First-principles data

PET-OMat-S+D3(BJ) (machine-learned potential) run on Ca3SSe2 in P-3m1, No. 164 finished: single-crystal elastic constant C44 = 46.03 GPa, Voigt-Reuss-Hill Poisson ratio ν_VRH = 0.221, longitudinal sound velocity v_l (polycrystalline) = 5.436 km/s, transverse sound velocity v_t of the polycrystalline aggregate = 3.253 km/s, Θ_D (elastic) = 369.6 K
PET-OMAD-S (machine-learned potential) run on Mg3CdZn4S8 in P3m1, No. 156 finished: single-crystal elastic constant C44 = 18.35 GPa, Voigt-Reuss-Hill Poisson ratio ν_VRH = 0.343, longitudinal sound velocity v_l (polycrystalline) = 5.254 km/s, transverse sound velocity v_t of the polycrystalline aggregate = 2.571 km/s, Θ_D (elastic) = 311.2 K
PET-OMat-S (machine-learned potential) run on Fe6SnSi in P4/mmm, No. 123 finished: single-crystal elastic constant C44 = 120.9 GPa, Voigt-Reuss-Hill Poisson ratio ν_VRH = 0.320, longitudinal sound velocity v_l (polycrystalline) = 5.271 km/s, transverse sound velocity v_t of the polycrystalline aggregate = 2.711 km/s, Θ_D (elastic) = 392.8 K
PET-OMat-S (machine-learned potential) run on Co3NiGeSi3 in R3 finished: single-crystal elastic constant C44 = 82.50 GPa, Voigt-Reuss-Hill Poisson ratio ν_VRH = 0.297, longitudinal sound velocity v_l (polycrystalline) = 6.576 km/s, transverse sound velocity v_t of the polycrystalline aggregate = 3.535 km/s, Θ_D (elastic) = 522.6 K
DFT (PBEsol) run on In3Ga2As4Sb in R3m finished: single-crystal elastic constant C44 = 24.50 GPa, Voigt-Reuss-Hill Poisson ratio ν_VRH = 0.281, calculated Vickers hardness (empirical relation) = 4.278 GPa, longitudinal sound velocity v_l (polycrystalline) = 4.101 km/s, transverse sound velocity v_t of the polycrystalline aggregate = 2.263 km/s, Θ_D (elastic) = 249.7 K
SevenNet-l3i5 (machine-learned potential) run on MoCoAl2 in P4/mmm, No. 123 (remark: not the ground state; doubtful: it relaxed to a cell whose proportions differ from the given one's by over 8%) finished: single-crystal elastic constant C44 = 106.3 GPa, Voigt-Reuss-Hill Poisson ratio ν_VRH = 0.364, longitudinal sound velocity v_l (polycrystalline) = 6.034 km/s, transverse sound velocity v_t of the polycrystalline aggregate = 2.791 km/s, Θ_D (elastic) = 391.3 K
MACE-MPA-0 (machine-learned potential) run on RbGaH in R-3m, No. 166 (remark: doubtful: it relaxed to a cell whose proportions differ from the given one's by over 8%) finished: single-crystal elastic constant C44 = 12.36 GPa, Voigt-Reuss-Hill Poisson ratio ν_VRH = 0.253, longitudinal sound velocity v_l (polycrystalline) = 2.760 km/s, transverse sound velocity v_t of the polycrystalline aggregate = 1.588 km/s, Θ_D (elastic) = 180.0 K
PET-OMat-S (machine-learned potential) run on Ti4PtCu in P4/mmm, No. 123 finished: single-crystal elastic constant C44 = 89.85 GPa, Voigt-Reuss-Hill Poisson ratio ν_VRH = 0.327, longitudinal sound velocity v_l (polycrystalline) = 5.092 km/s, transverse sound velocity v_t of the polycrystalline aggregate = 2.582 km/s, Θ_D (elastic) = 343.3 K
SevenNet-l3i5 (machine-learned potential) run on TaTiW3 in I4mm, No. 107 finished: single-crystal elastic constant C44 = 60.72 GPa, Voigt-Reuss-Hill Poisson ratio ν_VRH = 0.384, longitudinal sound velocity v_l (polycrystalline) = 4.535 km/s, transverse sound velocity v_t of the polycrystalline aggregate = 1.967 km/s, Θ_D (elastic) = 260.1 K
DFT (PBEsol) run on Cd6HgSe3Te4 in R3m, No. 160 finished: single-crystal elastic constant C44 = 12.38 GPa, Voigt-Reuss-Hill Poisson ratio ν_VRH = 0.356, longitudinal sound velocity v_l (polycrystalline) = 3.240 km/s, transverse sound velocity v_t of the polycrystalline aggregate = 1.530 km/s, Θ_D (elastic) = 162.2 K
DFT (PBEsol) run on scheelite-type BaWO4 in I4_1/a, No. 88 finished: single-crystal elastic constant C44 = 26.74 GPa, Voigt-Reuss-Hill Poisson ratio ν_VRH = 0.325, longitudinal sound velocity v_l (polycrystalline) = 3.863 km/s, transverse sound velocity v_t of the polycrystalline aggregate = 1.969 km/s, Θ_D (elastic) = 258.2 K
PET-OMat-S (machine-learned potential) run on Ca2Zn2O2SeTe in P3m1, No. 156 finished: single-crystal elastic constant C44 = 20.15 GPa, Voigt-Reuss-Hill Poisson ratio ν_VRH = 0.299, longitudinal sound velocity v_l (polycrystalline) = 4.401 km/s, transverse sound velocity v_t of the polycrystalline aggregate = 2.356 km/s, Θ_D (elastic) = 285.7 K
SevenNet-0 (machine-learned potential) run on NbRh3Al2 in P4/mmm, No. 123 finished: single-crystal elastic constant C44 = 56.80 GPa, Voigt-Reuss-Hill Poisson ratio ν_VRH = 0.401, longitudinal sound velocity v_l (polycrystalline) = 5.745 km/s, transverse sound velocity v_t of the polycrystalline aggregate = 2.335 km/s, Θ_D (elastic) = 324.3 K
PET-OMat-S+D3(BJ) (machine-learned potential) run on Ga7As4Sb3 in R3m, No. 160 finished: single-crystal elastic constant C44 = 29.49 GPa, Voigt-Reuss-Hill Poisson ratio ν_VRH = 0.262, calculated Vickers hardness (empirical relation) = 4.889 GPa, longitudinal sound velocity v_l (polycrystalline) = 4.320 km/s, transverse sound velocity v_t of the polycrystalline aggregate = 2.454 km/s, Θ_D (elastic) = 276.2 K
PET-OMat-S (machine-learned potential) run on CaAu5Zn in I-4m2 finished: single-crystal elastic constant C44 = 13.98 GPa, Voigt-Reuss-Hill Poisson ratio ν_VRH = 0.418
DFT (PBEsol) run on La2Cr2O3Se2 in I4/mmm (remark: not the ground state) finished: single-crystal elastic constant C44 = 42.81 GPa, highest spin moment of any atom = 2.747 μB
SevenNet-l3i5 (machine-learned potential) run on Ta3Nb2Ag in P4/mmm (remark: doubtful: it relaxed to a cell whose proportions differ from the given one's by over 8%) finished: single-crystal elastic constant C44 = 43.72 GPa, Voigt-Reuss-Hill Poisson ratio ν_VRH = 0.418, longitudinal sound velocity v_l (polycrystalline) = 4.228 km/s, transverse sound velocity v_t of the polycrystalline aggregate = 1.583 km/s, Θ_D (elastic) = 202.9 K
HISS run on Be2CdPbSe4 in I-4, No. 82 finished: single-crystal elastic constant C44 = 17.49 GPa
DFT (PBEsol) run on Cd8S6SeTe in R3m, No. 160 finished: single-crystal elastic constant C44 = 13.78 GPa, Voigt-Reuss-Hill Poisson ratio ν_VRH = 0.369, longitudinal sound velocity v_l (polycrystalline) = 3.892 km/s, transverse sound velocity v_t of the polycrystalline aggregate = 1.772 km/s, Θ_D (elastic) = 200.3 K
optB88-vdW run on LaHI2 in R3m finished: single-crystal elastic constant C44 = 6.68 GPa, Voigt-Reuss-Hill Poisson ratio ν_VRH = 0.249
PET-OMat-S+D3(BJ) (machine-learned potential) run on NaLaTe2 in R-3m, No. 166 finished: single-crystal elastic constant C44 = 19.34 GPa, Voigt-Reuss-Hill Poisson ratio ν_VRH = 0.268, longitudinal sound velocity v_l (polycrystalline) = 3.249 km/s, transverse sound velocity v_t of the polycrystalline aggregate = 1.829 km/s, Θ_D (elastic) = 188.8 K
SevenNet-0 (machine-learned potential) run on Ca2HgO3 in R-3m, No. 166 finished: single-crystal elastic constant C44 = 1.91 GPa, Voigt-Reuss-Hill Poisson ratio ν_VRH = 0.414
GFN1-xTB (tight binding) run on Ga3Al2PAs4 in R3m finished: single-crystal elastic constant C44 = 27.35 GPa, Voigt-Reuss-Hill Poisson ratio ν_VRH = 0.288, calculated Vickers hardness (empirical relation) = 4.673 GPa, longitudinal sound velocity v_l (polycrystalline) = 4.897 km/s, transverse sound velocity v_t of the polycrystalline aggregate = 2.671 km/s, Θ_D (elastic) = 313.1 K
MACE-MPA-0 (machine-learned potential) run on Co2PdSn4 in R-3m finished: single-crystal elastic constant C44 = 52.56 GPa, Voigt-Reuss-Hill Poisson ratio ν_VRH = 0.325, longitudinal sound velocity v_l (polycrystalline) = 4.207 km/s, transverse sound velocity v_t of the polycrystalline aggregate = 2.143 km/s, Θ_D (elastic) = 266.2 K